| formula | system | method | remark | largest displacement of a host atom [Å] | strain energy of the host lattice [eV] |
|---|---|---|---|---|---|
| atomic H on the Ir(100) surface | 1.7 H atoms/nm², most stable site | rev-vdW-DF2 | the real surface reconstructs, unlike this one; not fully relaxed | 0.03 | 0.01 |